Calculated properties

compound & method & remark & thermochemical threshold at 0 K [eV] \\
\hline
the gas-phase dissociative ionization e⁻ + BHMeCl → BHMe⁺ + Cl + 2 e⁻ & ωB97M-V//ωB97X-D3(BJ) & not checked against measurements & 12.26 \\